Simulation summary

Yttrium substituting for lanthanum in KLaO2 (space group R-3m) (1 of 7 replaced) was studied in PBEsol, where its unit-cell parameter a equals 3.653 Å, its unit-cell parameter c equals 18.53 Å, its average nearest-neighbor distance at the 6-coordinate dopant site equals 2.319 Å and its relative variation of the volume per atom equals -1.941 %.